compound & theory & remark & result \\
\hline
I4$_{1}$md NbP(001) on C2/m In$_{2}$Si$_{2}$O$_{7}$(010), lattice match 3 & r2SCAN+rVV10 with HSE06 band edges & this method failed a lab check: a barrier's change between two metals on one substrate & n-type Schottky barrier 0.716 eV; p-type Schottky barrier 4.06 eV \\
Pm$\bar{3}$m Sr$_{3}$BiN(110)/I$\bar{4}$2d CuGaS$_{2}$(110) & r2SCAN+rVV10 with HSE06 band edges & - & band offset VBM(Sr$_{3}$BiN) − VBM(CuGaS$_{2}$) 1.02 eV; band offset CBM(Sr$_{3}$BiN) − CBM(CuGaS$_{2}$) -0.443 eV \\
PbO/BiITe heterobilayer & r2SCAN+rVV10 & - & adhesion energy 11.1 meV/Å²; interlayer spacing 3.74 Å; interface dipole energy -0.160 eV \\
Pm$\bar{3}$m ScAl$_{3}$(100) grown on P4/nmm BaHfN$_{2}$(001) & r2SCAN+rVV10 & - & shortest interatomic distance across the interface 2.30 Å; interface dipole potential 3.35 eV \\
Pm$\bar{3}$m TiIr$_{3}$(100) grown on Pnma Sb$_{2}$S$_{3}$(100) & r2SCAN+rVV10 & - & shortest interatomic distance across the interface 2.23 Å; interface dipole potential -0.193 eV \\
P2$_{1}$/m HfTe$_{3}$(001) grown on P4/nmm AcOCl(001) & r2SCAN+rVV10 & - & shortest interatomic distance across the interface 3.71 Å; interface dipole potential -0.0825 eV \\
I41md NbP(103) on Ia-3 Lu2O3(110) & r2SCAN+rVV10 & - & shortest interatomic distance across the interface 2.07 Å; interface dipole potential 2.33 eV \\
Sr$_{0.5}$Pb$_{0.5}$SnO$_{3}$/SrSnO$_{3}$ heterojunction, (001) orientation, at the in-plane lattice constant of Ba$_{0.5}$Ca$_{0.5}$HfO$_{3}$ & a dielectric-dependent hybrid+SOC & - & band offset VBM(Sr$_{0.5}$Pb$_{0.5}$SnO$_{3}$) − VBM(SrSnO$_{3}$) 1.03 eV; calculated energy gap of Sr$_{0.5}$Pb$_{0.5}$SnO$_{3}$ 3.24 eV; calculated energy gap of SrSnO$_{3}$ 4.13 eV \\
Im$\bar{3}$m Na(110) grown on P6$_{3}$/mmc Ti$_{3}$SiC$_{2}$(0001) & r2SCAN+rVV10 & - & ideal work of separation (W$_{sep}$) 1.48 J/m2; shortest interatomic distance across the interface 2.86 Å; contact potential difference Φ(Na) − Φ(Ti$_{3}$SiC$_{2}$) -2.19 eV \\
Fm-3m BaO(100) on P4/nmm CaHBr(001), fit 2 & r2SCAN+rVV10 & - & ideal work of separation (W$_{sep}$) 0.242 J/m2; shortest interatomic distance across the interface 3.56 Å; interface dipole potential 0.00381 eV \\
P63/mmc NbSe2(0001) on C2/m As2Te3(100) & r2SCAN+rVV10 with HSE06 band edges & this method failed a lab check: a barrier's change between two metals on one substrate & n-type Schottky barrier 0.611 eV; p-type Schottky barrier 0.0537 eV \\
Fm-3m Pt(100) on I4/mmm Pt2Si(101), fit 3 & r2SCAN+rVV10 & - & ideal work of separation (W$_{sep}$) 3.41 J/m2; shortest interatomic distance across the interface 2.42 Å; contact potential difference Φ(Pt) − Φ(Pt$_{2}$Si) 0.748 eV \\
R$\bar{3}$c TeO$_{3}$(0001)/R$\bar{3}$c Al$_{2}$O$_{3}$(0001), lattice match 2 & r2SCAN+rVV10 with HSE06 band edges & - & band offset VBM(TeO$_{3}$) − VBM(Al$_{2}$O$_{3}$) -0.205 eV; band offset CBM(TeO$_{3}$) − CBM(Al$_{2}$O$_{3}$) -5.25 eV \\
interface between GaScO$_{3}$ and 4H-SiC & r2SCAN with hybrid band edges & a learned potential made the glass & band offset VBM(4H-SiC) − VBM(GaScO$_{3}$) 2.14 eV \\
PbZr$_{0.25}$Ti$_{0.75}$O$_{3}$/SrHf$_{0.75}$Sn$_{0.25}$O$_{3}$ heterojunction, (001) orientation, at the in-plane lattice constant of PbZr$_{0.25}$Ti$_{0.75}$O$_{3}$ & a dielectric-dependent hybrid+SOC & this method failed a lab check: barrier for electrons & band offset CBM(SrHf$_{0.75}$Sn$_{0.25}$O$_{3}$) − CBM(PbZr$_{0.25}$Ti$_{0.75}$O$_{3}$) 2.88 eV \\
F$\bar{4}$3m SiC(110) grown on Fm$\bar{3}$m SrO(100), lattice match 2 & r2SCAN+rVV10 & - & ideal work of separation (W$_{sep}$) 1.32 J/m2; shortest interatomic distance across the interface 1.68 Å; interface dipole potential 3.17 eV \\
β-Al$_{0.75}$Ga$_{1.25}$O$_{3}$/β-Al$_{1.25}$In$_{0.25}$Ga$_{0.5}$O$_{3}$ heterojunction, ($\bar{2}$01) orientation, at the in-plane lattice constant of β-Al$_{1.5}$Ga$_{0.5}$O$_{3}$ & a dielectric-dependent hybrid+SOC & - & band offset CBM(β-Al$_{1.25}$In$_{0.25}$Ga$_{0.5}$O$_{3}$) − CBM(β-Al$_{0.75}$Ga$_{1.25}$O$_{3}$) 0.0790 eV; calculated energy gap of β-Al$_{0.75}$Ga$_{1.25}$O$_{3}$ 6.10 eV; calculated energy gap of β-Al$_{1.25}$In$_{0.25}$Ga$_{0.5}$O$_{3}$ 6.08 eV \\
Fm$\bar{3}$m Pt(111) on Fm$\bar{3}$m CeO$_{2}$(111), lattice match 3 & r2SCAN+rVV10 with HSE06 band edges & this method failed a lab check: a barrier's change between two metals on one substrate & n-type Schottky barrier 0.778 eV; p-type Schottky barrier 2.70 eV \\
I$\bar{4}$2d AgGaS$_{2}$(103)/P6$_{3}$/mmc LiNbO$_{2}$(0001) & r2SCAN+rVV10 with HSE06 band edges & - & band offset VBM(AgGaS$_{2}$) − VBM(LiNbO$_{2}$) -0.722 eV; band offset CBM(AgGaS$_{2}$) − CBM(LiNbO$_{2}$) -0.810 eV \\
film of Cu(111) on Ca-terminated CaZrO$_{3}$(010) (orthorhombic perovskite type) & r2SCAN+rVV10 & - & interfacial separation 2.32 Å \\
Fm$\bar{3}$m TiN(100) on Pnma SrZrO$_{3}$(010) & r2SCAN+rVV10 with HSE06 band edges & this method failed a lab check: a barrier's change between two metals on one substrate & n-type Schottky barrier 1.04 eV; p-type Schottky barrier 4.26 eV \\
Sm on InAlP2(110) & r2SCAN & - & interface energy -2.54 J/m2 \\
WSe2 on Mo0.25W0.75S2 & HSE06 with r2SCAN's spin-orbit shift & - & calculated energy gap of Mo$_{0.25}$W$_{0.75}$S$_{2}$ 2.05 eV; calculated energy gap of WSe$_{2}$ 1.72 eV \\
Pm$\bar{3}$m RuAl(110) on F$\bar{4}$3m InP(110) & r2SCAN+rVV10 with HSE06 band edges & this method failed a lab check: a barrier's change between two metals on one substrate & n-type Schottky barrier 0.216 eV; p-type Schottky barrier 1.17 eV \\